formula & case & theory & remark & result \\
\hline
step in which adsorbed NH$_3$ and adsorbed F react to give adsorbed NH$_2$ and adsorbed HF on Ir(111) & - & r²SCAN+rVV10//rev-vdW-DF2 & not checked against measurements & energy of reaction with all species adsorbed separately 0.49 eV \\
gas-phase reaction WOCl$_3$⁻ → WOCl$_2$⁻ + Cl & - & ωB97M-V//ωB97X-D3(BJ) & not checked against measurements & energy change on dissociation at 0 K 4.25 eV \\
α-cristobalite SiO$_2$(101) terminated by 4.9 non-geminal single silanol groups per nm² & reaction O-Sn(NMe2)3* + OH → O-Sn(NMe2)2(OH)* + NMe2 (ligand's substitution by a radical; following O-H* + Sn(NMe2)4 → O-Sn(NMe2)3* + HNMe2; the grafted Sn is bonded to one O of the surface), 1.63 nm² cell & r²SCAN+rVV10 & an electron probably moves on adsorption; the saddle may be that of another motion; the surface has already gained unpaired spins & difference in zero-point energy between the transition state and the adsorbed state -0.02 eV \\
SiH$_2$Cl$_2$ + Zn(C$_2$H$_5$)$_2$ → SiH$_2$ClCH$_2$CH$_3$ + Zn(C$_2$H$_5$)Cl (gas-phase ligand exchange) & - & ωB97X-D3(BJ) & - & entropy of activation at 298 K and 1 bar (singlet pathway, from separated reactants) -181.5 J/(mol K); zero-point energy of the singlet transition state relative to the separated reactants 4.1 kJ/mol \\
diffusion of the Ni vacancy along the (110) twin boundary in MnP-type NiSi & - & RPBE & not checked against measurements & defect segregation energy with respect to bulk NiSi (negative = bound) -0.40 eV \\
the reaction SiClI* → SiCl* + I* on Si-terminated hexagonal MoSi2(10-11) & - & RPBE//rev-vdW-DF2 & the surface itself rearranges; the saddle has no imaginary mode on a rigid slab; the barrier may be too low, as DFT didn't follow the whole path & forward activation barrier from the adsorbed reactant 0.24 eV \\
gaseous AlI3 & name: aluminium triiodide & ωB97M-V//ωB97X-D3(BJ) & - & ionization energy without geometry relaxation 9.68 eV; adiabatic ionization potential 9.39 eV \\
the reaction SiH3SiHSiH3* → SiH3SiH* + SiH3* on Ni-terminated δ-Ni2Si(100) (axes b < a < c) & - & harmonic transition-state theory on optB88-vdW//rev-vdW-DF2 & the same calculation in rev-vdW-DF2 missed its lab check on barriers; the barrier may be too low, as DFT didn't follow the whole path; only an estimate, as no saddle converged & log₁₀(k_−1/s⁻¹), reverse step, per site with θ = 1 for each reacting adsorbate, T = 300 °C 7.1 \\
diamond-cubic Ge & substitutional calcium dopant, charge -2, Ca relaxed off the site, like an interstitial beside a vacancy, no free-carrier scattering, 1e20 defects/cm³, 300 K, relaxation-time approximation & HSE06 (partly with r²SCAN force constants) + T-matrix and Boltzmann transport & the same calculation in r2SCAN missed its lab check on dopants that give free carriers; from a small supercell, whose images affect the defect strongly & phonon frequency f_50 at 50% of the accumulated κ$_{ph}$ 0.85 THz; phonon mean free path (MFP) at which cumulative κ reaches 50% of the total 1100 nm \\
amorphous TiO$_2$ with 4.1 OH/nm² & reaction MoCl5 → MoCl4* + Cl* at a full inhibitor layer of acetic acid (bound by AcOH + OH* → C2H3O2* + H2O; 4.1 per nm²), less one molecule per cell,, 1.46 nm² cell & r²SCAN+rVV10 & one patch of a glass that a learned potential made & net Bader charge of the reacting Ti atom at the TS 2.30 e; net Bader charge of the reacting O atom at the TS -1.03 e; net Bader charge of the reacting Mo atom at the TS 2.27 e; net Bader charge of the reacting Cl atom at the TS -0.60 e \\
ZB InP & carbon dopant on an indium site, neutral, 1 unpaired electron, C relaxed off the site, 1e20 defects/cm³ & HSE06 (partly with r²SCAN force constants) + T-matrix and Boltzmann transport & the same calculation in r2SCAN missed its lab check; leaves out scattering by the defect's spin or reorientation & lattice thermal conductivity (T = 300 K, boundary mean free path Λ$_b$ = 20 nm) 3.38 W/mK; lattice thermal conductivity (T = 300 K, boundary mean free path Λ$_b$ = 100 nm) 6.74 W/mK; lattice thermal conductivity (T = 300 K, boundary mean free path Λ$_b$ = 1000 nm) 13.0 W/mK \\
zinc-blende Si$_{0.5}$Ge$_{0.5}$ & phosphorus dopant on a silicon site paired with a hydrogen interstitial, an ordered alloy, charge +1, spin 1/2, about C3v symmetry, nucleus: P with 1 H at 1.50 Å and 3 Ge at 2.37 to 2.38 Å, part of the defect, 3.35 Å from the atom with the most spin & PBEsol on HSE06 geometries & this charge is never the stable one & local spin population from Voronoi analysis 0.148 electrons \\